At the PBEsol+D3 level, the (11-20) surface of CdZn2O3 in P3m1 (6.7 Å film) shows a valence band maximum below the vacuum level of 5.8 eV. According to PBEsol, the (0001) surface plane of hexagonal diamond Sn (hydrogen-terminated film, 7.6 Å thick) has a valence band maximum below the vacuum level of 4.6 eV. According to r2SCAN, the (11-20) surface plane of Al2PAs in R3m (thickness t = 9.9 Å) has a valence band maximum below the vacuum level of 5.8 eV. According to LAK, the (11-20) surface of Y2ScAlO6 in P-6m2 (3.5 Å film) has a valence band maximum below the vacuum level of 6.2 eV. As measured, PbS (Fm-3m) has an ionisation energy of 5 eV (photoemission threshold). According to HSE06@PBE, the (110) surface plane of rock-salt PbS (thickness t = 12.5 Å) has a valence band maximum below the vacuum level of 4.9 eV. According to PBEsol, the (010) surface plane of Ta2O5 in Cmmm (thickness t = 19.5 Å) has a valence band maximum below the vacuum level of 5.6 eV. According to HSE06, the (11-20) surface plane of Al2NP in R3m (thickness t = 8.6 Å) has a valence band maximum below the vacuum level of 5.4 eV. At the PBE0@PBE level, the (10-10) surface plane of CsCaBr3 in P6_3/mmc (thickness t = 6.7 Å) shows a valence band maximum below the vacuum level of 7.4 eV. According to r2SCAN+rVV10, a two-dimensional (2D) nanosheet of black As (1L nanosheet) has a valence band maximum below the vacuum level of 4.9 eV. At the PBEsol level, the (100) surface plane of rutile HfO2 (thickness t = 12.1 Å) shows a valence band maximum below the vacuum level of 7.7 eV. At the PBEsol level, the (001) surface plane of scheelite SrWO4 in I4_1/a (thickness t = 5.9 Å) shows a valence band maximum below the vacuum level of 7.1 eV. In experiments on GaP (F-43m), the ionisation energy is 6 eV (approximate). According to PBEsol+SOC, the (10-10) surface plane of wurtzite GaP (thickness t = 6.6 Å) has a valence band maximum below the vacuum level of 5.4 eV. At the PBEsol+D3 level, the (110) surface plane of RbCl in Pm-3m (thickness t = 8.2 Å) shows a valence band maximum below the vacuum level of 5.1 eV. At the HSE06@PBE level, the (100) surface of Ga2Al2P3Cl3 in C2 (20.5 Å film) shows a valence band maximum below the vacuum level of 6.0 eV. According to LDA, the (100) surface plane of Ca2SnO4 in Pbam (thickness t = 8.6 Å) has a valence band maximum below the vacuum level of 5.8 eV. In the lab, the (110) surface of CdTe (F-43m) shows an ionisation energy of 5.79 eV (single crystal, (110) face, 1x1 surface). According to PBEsol, the (110) surface plane of sphalerite-type CdTe (thickness t = 20.6 Å) has a valence band maximum below the vacuum level of 5.2 eV. At the PBEsol level, the (11-20) surface plane of Ga4AlN3P2 in R3m (thickness t = 5.1 Å) shows a valence band maximum below the vacuum level of 5.2 eV. At the RPBE+D3 level, a (100) film of CsCNS (about 8 Å thick) shows a valence band maximum below the vacuum level of 5.4 eV. At the PBE level, the (010) surface of Pb2ZrTiO6 in Amm2 (12.0 Å film) shows a valence band maximum below the vacuum level of 5.3 eV. At the PBEsol level, the (11-20) surface plane of alpha-AlH3 (thickness t = 6.6 Å) shows a valence band maximum below the vacuum level of 6.2 eV. At the r2SCAN level, the (11-20) surface plane of Ba2PCl in R-3m (thickness t = 9.2 Å) shows a valence band maximum below the vacuum level of 3.0 eV. At the revPBE level, a two-dimensional (2D) nanosheet of HfS2 shows a valence band maximum below the vacuum level of 6.3 eV. According to PBEsol, the (010) surface of InAlN2 in Pmc21 (5.8 Å film) has a valence band maximum below the vacuum level of 5.3 eV. According to rev-vdW-DF2, a two-dimensional (2D) nanosheet of SnBiSbTe4 in R3m (1L nanosheet) has a valence band maximum below the vacuum level of 5.2 eV. At the PBEsol level, the (11-20) surface plane of CdZnTe2 in P3m1 (thickness t = 6.6 Å) shows a valence band maximum below the vacuum level of 5.5 eV. According to PBE, the (110) surface plane of CaV2O6 in C2/m (thickness t = 13.7 Å) has a valence band maximum below the vacuum level of 7.3 eV. According to PBEsol, the (001) surface of Sr2PdO3 in Immm (19.1 Å film) has a valence band maximum below the vacuum level of 2.8 eV. According to PBE0@PBE, a two-dimensional (2D) nanosheet of HfSSe in Cm (number of layers: 2) has a valence band maximum below the vacuum level of 6.5 eV. Measurements on InP (F-43m) find an ionisation energy of 5.7 eV (sum of gap and electron affinity). According to PBEsol, the (10-10) surface plane of wurtzite InP in P6_3mc (thickness t = 14.6 Å) has a valence band maximum below the vacuum level of 5.2 eV. According to LDA, a sheet of As4P3Br3 (remark: doubtful) has a valence band maximum below the vacuum level of 5.6 eV. At the LDA level, the (010) surface of HfZrO4 in Pc (15.7 Å film) shows a valence band maximum below the vacuum level of 7.6 eV. At the r2SCAN level, the (101) surface plane of alpha-cristobalite-like CO2 (thickness t = 9.9 Å) shows a valence band maximum below the vacuum level of 9.8 eV.